DFT results

spinel HgCr₂S₄, under uniaxial strain of -3% in the [001] direction; LDA; average DOS within approximately ±0.4 eV of the Fermi level: 0.114 states/eV per atom; spin polarisation of the electronic states near the Fermi level: 30.85 %; largest atomic spin magnetic moment: 2.966 μ_B [expt.: unstrained HgCr2S4 (Fd-3m): ordered moment = 2.71 μB (for Cr, 4.2 K)]
Cu2PBr (space group P-6m2); PBE+D3(BJ); average DOS within approximately ±0.4 eV of the Fermi level: 0.359 states/eV per atom
Pb₃ZrNb₂O₉ (space group P4/mmm, tetragonal), (001) plane strained biaxially by -1%; PBEsol; average DOS within approximately ±0.4 eV of the Fermi level: 0.291 states/eV per atom; energy relative to the unstrained structure: 3.653 meV/atom; average in-plane stress (σ_xx + σ_yy)/2 (tensile > 0): -4.058 GPa
CrSi₄NbN₆ (space group P3̄m1, trigonal); PBEsol; average DOS within approximately ±0.4 eV of the Fermi level: 0.338 states/eV per atom; spin polarisation of the electronic states near the Fermi level: 35.04 %; largest atomic spin magnetic moment: 2.758 μ_B